First-principles data

At the DFT-r2SCAN level, Si on B's site next to Si on B's site in BN [F-43m] (in its lowest form at each charge) (remark: not checked against measurements) shows an Ω_rel for q = +1 with E_F at the valence-band maximum of 14.0 Å³, a relaxation volume in charge state +1 with the Fermi level at the conduction band minimum of 14.5 Å³, a lower bound over defect orientations of the formation energy change per unit tensile biaxial strain in the (001) plane, charge +1, Fermi level at VBM of -557 meV/%, a (dE_f/dε_∥)_max over orientations, (001) biaxial strain, tension positive, q = +1, E_F = E_VBM of -502 meV/%, a lowest slope of formation energy vs. tensile strain among defect orientations, uniaxial stress along [110], charge +1, Fermi level at the valence band maximum of -305 meV/% and a max ∂E_form/∂ε for [110] uniaxial stress, tension positive, maximum taken over orientations, charge state q = +1, ε_F = VBM of -200 meV/%.

According to DFT-r2SCAN, interstitial Cu in zinc-blende CdTe [F-43m] (in the lowest form on its migration path) (remark: a rival form or path lies close; not checked against measurements) has an Ω_rel for q = +1 with E_F at the valence-band maximum of 12.6 Å³ and a relaxation volume in charge state +1 with the Fermi level at the conduction band minimum of 25.4 Å³.